Simulation summary

Crystal & Case & Method & Remark & Thermochemical onset at 0 K [eV] \\
\hline
gas-phase ion-pair formation e⁻ + InF3(thf) → InF3⁻ + THF⁺ + e⁻ & thf: tetrahydrofuran & r²SCAN-D4//ωB97X-D3(BJ) & not checked against measurements & 7.69 \\